| Compound | Case | Theory | Remark | Result |
|---|---|---|---|---|
| amorphous HfO₂ with 6.7×10¹⁴ OH/cm² | reaction [C4H10O3Si]H* + HfCl4 → [C4H10O3Si]HfCl3* + HCl at a full inhibitor layer of butyltrihydroxysilane (bound by Si(nBu)(OH)3 + OH* → SiC4H11O3* + H2O; 4.2 per nm²), less one molecule per cell,, 1.19 nm² supercell | HSE06-D3(BJ)//r2SCAN+rVV10 | not checked against measurements; an unconfirmed saddle; one patch of a glass that a learned potential made; the reference layer relaxed to a lower form | ETS − E(separated reactants) -0.36 eV; activation barrier from the adsorbed state 1.33 eV |
| bare TiN(100) surface | inhibitor layer of tris(dimethylamino)(methyl)silane (bound by SiMe(NMe2)3 → SiC7H20N3* + ½ H2), 1.78 nm² supercell | r2SCAN+rVV10 | this method missed its lab check on layers' densities and losses; its electronic state is in doubt; this layer may not form | saturation packing density, limited by available sites or by a loss of over 0.5 eV in energy gain relative to the first molecule 1.1 molecules per nm² |